LaPtNiAl [#160] by SCAN+rVV10 → volume 19 Å³ per atom
TiMo₄AlC₂ [#187] by r2SCAN → energy of formation -0.2 eV per atom
Cd₃ZnS₃Te [#6] by LDA → volume 25 Å³ per atom
Ba2MgCd3Ge4 [C222], +1% biaxial strain in the (001) plane, other dimensions held by PBEsol (remark: without LO-TO splitting) → top optical phonon 230 cm⁻¹